According to PET-OMAD-S (machine-learned potential), ordered BaMg0.75Cd0.25 (P4/mmm) has a bulk modulus B0 of 18 GPa.

At the r2SCAN level, Ba2SrAlO (P4/mmm) shows a formation energy of -1.22 eV atom⁻¹.

At the PBEsol level, Au5Cu4Bi (P3m1) shows a density of states within about 0.2 eV of the Fermi energy of 0.343 states/eV per atom.

According to HSE12, C26H12Se8 (P-1) (lattice fixed to that of C26H12S8) has a calculated direct band gap of 2.066 eV and an orientationally averaged effective hole mass (harmonic average) of 0.785 mₑ.